Calculated properties

[DFT-HSE06] tetragonal Re3 Si4 [I4/mmm, tetragonal], 16 GPa: density of states within about 0.2 eV of the Fermi level = 0.296 states/eV per atom
[HSE12s] delafossite PdCoO2 [R-3m, rhombohedral]: density of states within about 0.2 eV of the Fermi level = 0.071 states/eV per atom
[DFT-r2SCAN] monoclinic As3 Ba1 W1 [C2/m, monoclinic]: density of states within about 0.2 eV of the Fermi level = 0.359 states/eV per atom
[DFT-HSE06] cubic Mg2 Pd1 Sc1 [F-43m, cubic]: density of states within about 0.2 eV of the Fermi level = 0.677 states/eV per atom, mean Fermi velocity = 4.915 10⁵ m/s, shear modulus (Hill average) = 24.87 GPa, Young's modulus (Hill average) = 66.86 GPa, elastic constant C11 = 88.75 GPa, elastic constant C12 = 62.76 GPa
[PBEsol+SOC] SrTaIr2Al [I-4m2]: density of states within about 0.2 eV of the Fermi level = 0.695 states/eV per atom
[DFT-r2SCAN] Ca2La4CoNi3 [Cm]: density of states within about 0.2 eV of the Fermi level = 0.801 states/eV per atom
[DFT-PBEsol] orthorhombic F6 N1 O2 Pd1 [Cmmm, orthorhombic], 1.5 GPa: density of states within about 0.2 eV of the Fermi level = 0.637 states/eV per atom, spin polarisation near the Fermi level = -53.58 %, largest spin moment on one atom = 0.331 μB
[TASK] tetragonal In1 Mn1 Sn1 [I4mm, tetragonal]: density of states within about 0.2 eV of the Fermi level = 0.458 states/eV per atom, mean Fermi velocity = 7.678 10⁵ m/s, spin polarisation near the Fermi level = -10.72 %, largest spin moment on one atom = 3.974 μB
[DFT-HSE06] tetragonal In2 Rh1 [I4/mcm, tetragonal] (remark: doubtful): density of states within about 0.2 eV of the Fermi level = 0.408 states/eV per atom
[r2SCAN+rVV10] cubic Al1 Mn1 Ni1 Ru1 [F-43m, cubic], uniaxial [001] strain of +0.75%: density of states within about 0.2 eV of the Fermi level = 0.403 states/eV per atom, mean Fermi velocity = 1.887 10⁵ m/s, spin polarisation near the Fermi level = 78.25 %, largest spin moment on one atom = 3.467 μB, energy relative to the unstrained cell = 0.439 meV/atom, uniaxial stress, positive in tension = 1.446 GPa
[DFT-r2SCAN] MoFe2ScN [P4/mmm], on the lattice of MoFe2GaN: density of states within about 0.2 eV of the Fermi level = 0.501 states/eV per atom, spin polarisation near the Fermi level = -73.62 %, largest spin moment on one atom = 2.186 μB
[SG4] tetragonal Mo5 Sb2 Ti1 [P-4m2, tetragonal]: density of states within about 0.2 eV of the Fermi level = 0.555 states/eV per atom